DFT results

Formula; System; Method; Remark; Result
hydroxylated α-cristobalite SiO2(101) (single silanols, 4.9 OH/nm²); "C atom (in C4H9AlO; bonded to O and 2 C) of the adsorbed product of the step O-AlMe(OiPr)* + H → O-AlMe(OCMe2)* + H2 (earlier: AlMe2(OiPr) monomer binds at O-H and loses Me as CH4), adsorption density 0.61 nm⁻²"; r2SCAN+rVV10; the product may have lower forms; "bond length C-O 1.38 Å; bond length C-C 1.49 Å; height above the adsorbate-free surface's top heavy atom 2.0 Å"
clean α-Al2O3(0001); C atom (bonded to O, and to Al of the surface) of intact adsorbed CO, adsorption density 0.73 nm⁻²; r2SCAN+rVV10; -; "bond length C-O 1.12 Å; bond length C-Al (to the surface) 2.15 Å; height above the adsorbate-free surface's top heavy atom 2.3 Å"
pristine ruthenium (0001) substrate; "C atom (bonded to O and Ru, and to 3 Ru of the surface; one of 2 alike) of intact adsorbed RuCpEt(CO)2, adsorption density 0.99 nm⁻²"; r2SCAN+rVV10; at best metastable, as a reacted form is lower; "bond length C-O 1.25 Å; bond length C-Ru 1.99 Å; shortest bond length C-Ru (to the surface) 2.13 Å; longest bond length C-Ru (to the surface) 2.23 Å; height above the adsorbate-free surface's top heavy atom 1.6 Å"
monoclinic HfO2; complex formed by C at the O position and Si at the Hf position, C1-symmetric defect at the 3-fold O site, q = +3; PBEsol at r2SCAN's lattice; -; "bond length C-O (the shortest at the defect) 1.331 Å; mean distance from Si to 2 O neighbours (for the defect's Si) 1.747 Å"
pristine molybdenum (110) substrate; C atom (bonded to O and 2 C, and to 2 Mo of the surface) of intact adsorbed acetylacetone (enol), adsorption density 0.89 nm⁻²; r2SCAN+rVV10; -; "bond length C-O 1.45 Å; shortest bond length C-C 1.46 Å; longest bond length C-C 1.50 Å; shortest bond length C-Mo (to the surface) 2.40 Å; longest bond length C-Mo (to the surface) 2.52 Å; height above the adsorbate-free surface's top heavy atom 2.0 Å"
bare NiAl(110) surface; "C atom (in C5CrO5; bonded to O and Cr; one of 4 alike) of reacted Cr(CO)6 (split into C5CrO5 (on Al and Ni) and CO (on Ni)), adsorption density 1.08 nm⁻²"; r2SCAN+rVV10; other products may be lower; "bond length C-O 1.14 Å; bond length C-Cr 1.88 Å; height above the adsorbate-free surface's top heavy atom 3.9 Å"